TiSi39C40 (Cm) by OFR2 -> atomic volume 10 Å^3/atom
LaScO3 (R3c), (01-12) face by r²SCAN (remark: may be polar) -> surface energy per unit area 1.5 J/m^2
MnSn (Pnma) by r²SCAN -> K0 56 GPa
Ti14V8SiCH3Se42 (R3) by r2SCAN+rVV10 -> formation energy -1.1 eV per atom
Ba3MgGeAs4 (C2) by HSEsol -> atomic volume 30 Å^3/atom
Mg2RhCuSb2 (I-42d) by r2SCAN+rVV10 -> modulus of rigidity (G) 41 GPa, Young's modulus 108 GPa
Zr7VNi8As8 (Pm), no spin by r²SCAN -> calculated bandgap 0.0 eV
Sr4PtTi3O12 (P4/mnc) by HSE06 -> calculated Eg (with SOC) 3.17 eV
NaLaTi2Bi2O2 (P4/nmm) by r2SCAN+rVV10 -> net spin moment 0.0 μ_B/atom
Ca2IrPd7Al2 (Pmmm) by r²SCAN -> density ρ 9.24 g cm⁻³, formation energy ΔEcp relative to the most competing phases 146 meV per atom, cohesive energy (E_coh) 4.54 eV per atom, electronic density of states at the Fermi level N(EF) 0.59 per eV per atom
V2O5 (P63/m) by r2SCAN+D4 -> density ρ 2.92 g cm⁻³, formation energy ΔEcp relative to the most competing phases 42 meV per atom [lab value: V2O5 (Pmmn): density 3.352 g/cm³ (295.8 K)]
Zr5O6S4 (I4/mmm) by HSE06 -> calculated bandgap 1.9 eV
Pt2ZnGa (P4/mmm) by r²SCAN -> formation energy -0.6 eV per atom
Ni2AlSi (P4/mmm), (111) face, no spin by r²SCAN -> surface energy per unit area 1.6 J/m^2
RaAg2SiSe4 (I222) by r2SCAN+rVV10 -> modulus of rigidity (G) 15 GPa, Young's modulus 41 GPa
CrRe3N2 (Amm2), compare: mixture by RPBE -> bandgap computed using the RPBE functional 0.00 eV
K7LaRhTa7O24 (R3m) by r²SCAN -> net spin moment 0.0 μ_B/atom
PrN2 (C2/c) by r²SCAN (remark: 4f levels left out) -> calculated bandgap 0.0 eV
TlNdP2S7 (P21/c) by r2SCAN+rVV10 -> formation energy -0.9 eV per atom
Pt3B (P6322) by RPBE (remark: on (11−20)) -> RPBE electric double-layer capacitance 14.1 μF/cm², E_pzc from RPBE 0.68 V
AlCrO3 (R32) by HSE06 -> calculated bandgap 5.1 eV
Rb2Zr2S3 (R-3m) by rev-vdW-DF2 -> formation energy -1.3 eV per atom
C14 MgCo2 (P63/mmc), (10-10) face by PET-MAD, on structures that it relaxed and DFT didn't (remark: on (10−10), with the saddle 0.39 eV below the gas) -> Ea(N2(g) dissociative adsorption, MLIP//MLIP) 0.00 eV
Ca6BeZn14Sb14 (P3), no spin by HSEsol -> calculated bandgap 0.5 eV
TlAg7Bi8F32 (P4/mmm) by r2SCAN0 -> atomic volume 15 Å^3/atom
Gd3MgHO5 (Cmc21), (221) face by r²SCAN -> surface energy per unit area 1.2 J/m^2
K4Ba5Pt4Zn4C12 (P-3m1), no spin by r2SCAN+rVV10 -> density ρ 5.05 g cm⁻³, cohesive energy (E_coh) 5.12 eV per atom, electronic density of states at the Fermi level N(EF) 0.294 per eV per atom
1T-PtS2 by optB86b-vdW -> density ρ 7.86 g cm⁻³, formation energy ΔEcp relative to the most competing phases -103 meV per atom [lab value: density 7.85 g/cm³ (hexagonal, 298 K)]
HfTa2Ir2CuInSn2 (Imm2) by r²SCAN -> formation energy -0.5 eV per atom
CaNi3O7 (R-3) by r2SCANh -> calculated bandgap 2.3 eV
CsLu2CuTeSe3 (Cmcm) by r2SCAN+rVV10 -> formation energy -1.5 eV per atom
Nd2SeS2 (Pnma) by r2SCAN+rVV10 -> density ρ 5.86 g cm⁻³, formation energy ΔEcp relative to the most competing phases -10 meV per atom